Calculations on YAu5As (space group P4/mmm) (at the lattice parameters of YPt5As) with LDA (VWN) yield a DOS near EF (about ±0.2 eV) of 0.410 states/eV per atom.
With PBEsol, we obtain for TaIr (space group P4/mmm) a DOS near EF (about ±0.2 eV) of 0.712 states/eV per atom, a mean magnitude of the group velocity on the Fermi surface of 6.581 10⁵ m/s, a G_VRH of 120.7 GPa, an isotropic Young's modulus in the Voigt–Reuss–Hill (VRH) scheme of 319.1 GPa, an elastic tensor component C11 of 491.3 GPa and an elastic tensor component C12 of 163.6 GPa.
With r2SCAN, we obtain for TiNbMoGa (space group P4mm) a lattice constant a of 3.276 Å, a unit-cell edge length c of 6.016 Å, a density of 7.880 g cm⁻³ and an average nearest-neighbor distance of 2.745 Å.
With PET-MAD-S 1.6 (machine-learned potential), we obtain for MgHg2Te3 (space group I-4m2) a frequency of the lowest Γ-point optical mode (negative values denote imaginary frequencies) of 17.05 1/cm, an average κL at 300 K of 1.164 W m⁻¹ K⁻¹, a 300 K lattice thermal conductivity (LTC) transverse to the c axis of 1.281 W m⁻¹ K⁻¹, a lattice contribution to the c-axis thermal conductivity at 300 K of 0.928 W m⁻¹ K⁻¹ and an orientation-averaged phonon thermal conductivity at 300 K for isotopically pure material of 1.174 W m⁻¹ K⁻¹.